Relaxed structures from a DFT study of Co(tmeda)Cl adsorbed on Co/Si-terminated CoSi2(110)

They can include metastable forms and reference structures, such as a clean host or a free molecule. Learned potentials proposed many of the starting structures, and made any amorphous part.

A slab (C6ClCo41H16N2Si80), relaxed in rev-vdW-DF2 with the first 72 atoms held:
146
Lattice="13.1029 0 0 -4.3676 12.3535 0 0 0 25" pbc="T T F"
Co 0 0 6
Co 6.551 0 6
Si 2.184 0.772 6
Si 8.735 0.772 6
Si 0 2.316 6
Si 6.551 2.316 6
Co 2.184 3.088 6
Co 8.735 3.088 6
Si 4.368 3.861 6
Si 10.919 3.861 6
Si 2.184 5.405 6
Si 8.735 5.405 6
Co -2.184 6.177 6
Co 4.368 6.177 6
Si 0 6.949 6
Si 6.551 6.949 6
Si -2.184 8.493 6
Si 4.368 8.493 6
Co 0 9.265 6
Co 6.552 9.265 6
Si 2.184 10.037 6
Si 8.735 10.037 6
Si 0 11.581 6
Si 6.551 11.581 6
Co 3.276 0 7.891
Co 9.827 0 7.891
Si 5.46 0.772 7.891
Si 12.011 0.772 7.891
Si 3.276 2.316 7.891
Si 9.827 2.316 7.891
Co -1.092 3.088 7.891
Co 5.459 3.088 7.891
Si 1.092 3.861 7.891
Si 7.643 3.861 7.891
Si -1.092 5.405 7.891
Si 5.46 5.405 7.891
Co 1.092 6.177 7.891
Co 7.643 6.177 7.891
Si 3.276 6.949 7.891
Si 9.827 6.949 7.891
Si 1.092 8.493 7.891
Si 7.643 8.493 7.891
Co -3.276 9.265 7.891
Co 3.276 9.265 7.891
Si -1.092 10.037 7.891
Si 5.46 10.037 7.891
Si -3.276 11.581 7.891
Si 3.276 11.581 7.891
Co 0 0 9.783
Co 6.551 0 9.783
Si 2.184 0.772 9.783
Si 8.735 0.772 9.783
Si 0 2.316 9.783
Si 6.551 2.316 9.783
Co 2.184 3.088 9.783
Co 8.735 3.088 9.783
Si 4.368 3.861 9.783
Si 10.919 3.861 9.783
Si 2.184 5.405 9.783
Si 8.735 5.405 9.783
Co -2.184 6.177 9.783
Co 4.368 6.177 9.783
Si 0 6.949 9.783
Si 6.551 6.949 9.783
Si -2.184 8.493 9.783
Si 4.368 8.493 9.783
Co 0 9.265 9.783
Co 6.552 9.265 9.783
Si 2.184 10.037 9.783
Si 8.735 10.037 9.783
Si 0 11.581 9.783
Si 6.551 11.581 9.783
Co 3.267 0.004 11.625
Co 9.812 0.017 11.637
Co 5.479 3.085 11.621
Co 1.103 6.177 11.647
Co 3.285 9.254 11.629
Co 9.821 9.273 11.636
Si 5.463 0.749 11.682
Si 12.008 0.755 11.695
Si 3.282 2.33 11.693
Si 9.766 2.334 11.749
Co 11.97 3.104 11.727
Si 1.105 3.856 11.687
Si -1.092 5.442 11.686
Si 5.448 5.404 11.704
Co 7.663 6.147 11.683
Si 3.3 6.937 11.703
Si 9.853 6.954 11.686
Si 1.089 8.507 11.696
Si 7.625 8.494 11.691
Si -1.075 10.04 11.691
Si 5.472 10.043 11.694
Si -3.288 11.596 11.694
Si 3.256 11.575 11.69
Si 7.677 3.824 11.75
Si 8.709 0.712 13.546
Si 0.081 2.273 13.471
Si 6.469 2.259 13.527
Si 10.916 3.918 13.538
Si 2.194 5.394 13.515
Si 0.012 6.965 13.52
Si 6.534 6.971 13.539
Si -2.161 8.519 13.484
Si 4.342 8.503 13.549
Si 2.221 10.007 13.541
Si 8.727 10.037 13.506
Si -0.038 11.604 13.536
Si 2.218 0.743 13.557
Co 2.214 3.085 13.565
Si 4.432 3.831 13.573
Si 8.704 5.536 13.601
Co -2.154 6.227 13.586
Co 4.369 6.171 13.583
Co 0.017 9.284 13.576
Co 6.54 9.28 13.567
Si 6.525 11.614 13.559
Co -4.364 12.346 13.572
Co 2.159 12.316 13.563
Co 8.683 3.055 13.724
Co 9.801 4.648 15.331
H 8.543 7.736 15.747
H -0.043 4.211 15.76
H 11.919 2.178 15.943
Cl 8.298 3.016 15.96
H 10.278 7.781 16.144
H -0.632 5.707 16.492
H 7.165 5.873 16.512
C 9.284 7.525 16.528
C -0.538 4.626 16.647
N 11.237 3.991 16.807
C 11.435 2.524 16.865
N 9.239 6.091 16.889
H 10.466 2.022 16.964
C 7.859 5.809 17.36
H 9.055 8.147 17.415
H 0.092 4.424 17.535
H 12.083 2.265 17.724
H 7.791 4.802 17.782
H -2.025 6.507 17.817
C 10.2 5.873 18.001
C 10.611 4.422 18.081
H 7.573 6.552 18.127
H 9.737 3.777 18.255
H 11.317 4.27 18.921
H 9.756 6.204 18.959

A slab (C6ClCo41H16N2Si80), relaxed in rev-vdW-DF2 with the first 72 atoms held:
146
Lattice="13.1029 0 0 -4.3676 12.3535 0 0 0 25" pbc="T T F"
Co 0 0 6
Co 6.551 0 6
Si 2.184 0.772 6
Si 8.735 0.772 6
Si 0 2.316 6
Si 6.551 2.316 6
Co 2.184 3.088 6
Co 8.735 3.088 6
Si 4.368 3.861 6
Si 10.919 3.861 6
Si 2.184 5.405 6
Si 8.735 5.405 6
Co -2.184 6.177 6
Co 4.368 6.177 6
Si 0 6.949 6
Si 6.551 6.949 6
Si -2.184 8.493 6
Si 4.368 8.493 6
Co 0 9.265 6
Co 6.552 9.265 6
Si 2.184 10.037 6
Si 8.735 10.037 6
Si 0 11.581 6
Si 6.551 11.581 6
Co 3.276 0 7.891
Co 9.827 0 7.891
Si 5.46 0.772 7.891
Si 12.011 0.772 7.891
Si 3.276 2.316 7.891
Si 9.827 2.316 7.891
Co -1.092 3.088 7.891
Co 5.459 3.088 7.891
Si 1.092 3.861 7.891
Si 7.643 3.861 7.891
Si -1.092 5.405 7.891
Si 5.46 5.405 7.891
Co 1.092 6.177 7.891
Co 7.643 6.177 7.891
Si 3.276 6.949 7.891
Si 9.827 6.949 7.891
Si 1.092 8.493 7.891
Si 7.643 8.493 7.891
Co -3.276 9.265 7.891
Co 3.276 9.265 7.891
Si -1.092 10.037 7.891
Si 5.46 10.037 7.891
Si -3.276 11.581 7.891
Si 3.276 11.581 7.891
Co 0 0 9.783
Co 6.551 0 9.783
Si 2.184 0.772 9.783
Si 8.735 0.772 9.783
Si 0 2.316 9.783
Si 6.551 2.316 9.783
Co 2.184 3.088 9.783
Co 8.735 3.088 9.783
Si 4.368 3.861 9.783
Si 10.919 3.861 9.783
Si 2.184 5.405 9.783
Si 8.735 5.405 9.783
Co -2.184 6.177 9.783
Co 4.368 6.177 9.783
Si 0 6.949 9.783
Si 6.551 6.949 9.783
Si -2.184 8.493 9.783
Si 4.368 8.493 9.783
Co 0 9.265 9.783
Co 6.552 9.265 9.783
Si 2.184 10.037 9.783
Si 8.735 10.037 9.783
Si 0 11.581 9.783
Si 6.551 11.581 9.783
Co 3.267 0.012 11.629
Co 5.448 3.088 11.647
Co 1.073 6.181 11.621
Co -3.261 9.248 11.637
Co 3.285 9.261 11.625
Co 5.466 12.345 11.637
Si 5.462 0.758 11.696
Si 12.029 0.771 11.691
Si 3.251 2.329 11.703
Si 9.801 2.311 11.685
Co 11.992 3.118 11.683
Si 7.643 3.824 11.685
Si 1.104 3.862 11.704
Si 5.447 5.41 11.687
Co 7.684 6.161 11.727
Si 3.27 6.935 11.693
Si 9.889 6.931 11.749
Si 1.088 8.517 11.682
Si 7.647 8.509 11.695
Si -1.072 10.044 11.69
Si 5.472 10.023 11.694
Si -3.288 11.576 11.694
Si 3.259 11.578 11.691
Si -1.125 5.441 11.75
Si 8.712 0.746 13.484
Si 2.21 0.762 13.55
Si 0.019 2.294 13.537
Si 6.54 2.299 13.518
Si 4.358 3.871 13.514
Si 8.738 5.348 13.539
Si 0.082 7.006 13.527
Si 6.47 6.991 13.472
Si -2.158 8.554 13.546
Si 2.223 10.014 13.536
Si -0.038 11.612 13.541
Si 6.561 11.581 13.506
Co 8.705 3.038 13.586
Co 2.183 3.095 13.583
Si 10.949 3.732 13.598
Si 2.119 5.435 13.573
Co 4.337 6.18 13.565
Si 4.333 8.522 13.557
Co 0.025 9.303 13.564
Co 6.547 9.272 13.572
Si 8.762 10.005 13.559
Co -4.356 12.339 13.566
Co 2.167 12.334 13.576
Co -2.132 6.21 13.724
Co 9.854 4.616 15.331
H 11.135 1.536 15.741
H 6.595 5.051 15.757
H 7.737 7.081 15.949
Cl -1.752 6.254 15.962
H 9.399 1.476 16.133
C 10.39 1.74 16.52
H -0.607 3.404 16.52
H 7.183 3.55 16.482
C 7.088 4.63 16.642
N 8.416 5.265 16.808
N 10.422 3.172 16.886
C 8.216 6.731 16.873
H 9.184 7.234 16.979
H 10.621 1.117 17.406
C 11.797 3.464 17.364
H 6.456 4.828 17.53
H 7.564 6.987 17.729
H 8.579 2.743 17.799
H -1.247 4.471 17.787
C 9.454 3.379 17.994
H 12.084 2.722 18.132
C 9.038 4.828 18.082
H 9.909 5.474 18.263
H 8.329 4.973 18.92
H 9.894 3.042 18.952

A slab (C6ClCo41H16N2Si80, net moment 0.3 μB), relaxed in rev-vdW-DF2 with the first 72 atoms held:
146
Lattice="13.1029 0 0 -4.3676 12.3535 0 0 0 25" pbc="T T F"
Co 0 0 6
Co 6.551 0 6
Si 2.184 0.772 6
Si 8.735 0.772 6
Si 0 2.316 6
Si 6.551 2.316 6
Co 2.184 3.088 6
Co 8.735 3.088 6
Si 4.368 3.861 6
Si 10.919 3.861 6
Si 2.184 5.405 6
Si 8.735 5.405 6
Co -2.184 6.177 6
Co 4.368 6.177 6
Si 0 6.949 6
Si 6.551 6.949 6
Si -2.184 8.493 6
Si 4.368 8.493 6
Co 0 9.265 6
Co 6.552 9.265 6
Si 2.184 10.037 6
Si 8.735 10.037 6
Si 0 11.581 6
Si 6.551 11.581 6
Co 3.276 0 7.891
Co 9.827 0 7.891
Si 5.46 0.772 7.891
Si 12.011 0.772 7.891
Si 3.276 2.316 7.891
Si 9.827 2.316 7.891
Co -1.092 3.088 7.891
Co 5.459 3.088 7.891
Si 1.092 3.861 7.891
Si 7.643 3.861 7.891
Si -1.092 5.405 7.891
Si 5.46 5.405 7.891
Co 1.092 6.177 7.891
Co 7.643 6.177 7.891
Si 3.276 6.949 7.891
Si 9.827 6.949 7.891
Si 1.092 8.493 7.891
Si 7.643 8.493 7.891
Co -3.276 9.265 7.891
Co 3.276 9.265 7.891
Si -1.092 10.037 7.891
Si 5.46 10.037 7.891
Si -3.276 11.581 7.891
Si 3.276 11.581 7.891
Co 0 0 9.783
Co 6.551 0 9.783
Si 2.184 0.772 9.783
Si 8.735 0.772 9.783
Si 0 2.316 9.783
Si 6.551 2.316 9.783
Co 2.184 3.088 9.783
Co 8.735 3.088 9.783
Si 4.368 3.861 9.783
Si 10.919 3.861 9.783
Si 2.184 5.405 9.783
Si 8.735 5.405 9.783
Co -2.184 6.177 9.783
Co 4.368 6.177 9.783
Si 0 6.949 9.783
Si 6.551 6.949 9.783
Si -2.184 8.493 9.783
Si 4.368 8.493 9.783
Co 0 9.265 9.783
Co 6.552 9.265 9.783
Si 2.184 10.037 9.783
Si 8.735 10.037 9.783
Si 0 11.581 9.783
Si 6.551 11.581 9.783
Co 1.09 6.18 11.623
Co -3.273 9.262 11.643
Co 3.303 9.263 11.627
Co 5.466 12.343 11.63
Co -1.093 12.351 11.629
Si 5.467 0.739 11.7
Si 12.027 0.771 11.701
Si 3.256 2.317 11.699
Si 9.805 2.306 11.687
Co 5.458 3.071 11.66
Co 11.989 3.107 11.655
Si 1.097 3.849 11.699
Si 7.652 3.835 11.692
Si -1.095 5.421 11.69
Si 5.426 5.377 11.662
Si 3.273 6.95 11.677
Si 9.867 6.952 11.704
Si 1.101 8.511 11.693
Si 7.631 8.52 11.708
Si -1.067 10.03 11.705
Si 5.501 10.025 11.734
Si -3.28 11.606 11.683
Si 3.266 11.579 11.697
Co 7.645 6.182 11.79
Si 2.227 0.744 13.548
Si 8.746 0.731 13.523
Si 6.584 2.259 13.476
Si 4.327 3.885 13.509
Si 2.147 5.394 13.53
Si 8.789 5.375 13.522
Co 4.326 6.177 13.533
Si 0.035 6.964 13.506
Si 6.41 6.972 13.51
Si -2.15 8.491 13.521
Si 8.806 10.102 13.488
Si -0.033 11.607 13.547
Co 0.024 0.021 13.581
Si -0.028 2.329 13.56
Co 8.747 3.047 13.588
Co 2.165 3.062 13.579
Si 11.005 3.768 13.616
Co -2.142 6.17 13.592
Si 4.34 8.52 13.579
Co 0.037 9.284 13.576
Co 6.612 9.333 13.636
Si 2.25 9.99 13.554
Si 6.532 11.636 13.55
Co 2.175 12.311 13.582
Co 9.826 4.605 15.298
Cl 7.234 7.881 15.445
H 6.704 3.774 15.791
H -0.167 5.382 15.863
H -1.629 7.208 16.11
H 8.204 2.005 16.16
H 6.975 5.38 16.517
H -0.525 3.805 16.607
C 7.099 4.3 16.667
C -0.608 4.892 16.739
N 8.537 3.979 16.832
N 11.068 5.274 16.856
H 9.726 2.212 17.041
C 8.671 2.51 17.012
C -2.124 6.752 16.974
H 9.932 7.083 16.973
H 6.536 3.986 17.567
H -0.057 5.201 17.648
H 8.169 2.196 17.948
H -1.625 7.088 17.903
H 8.653 5.715 18.009
H 10.891 3.612 18.132
C 10.526 4.648 18.09
C 9.019 4.679 18.052
H 8.588 4.21 18.957
H 10.911 5.171 18.986
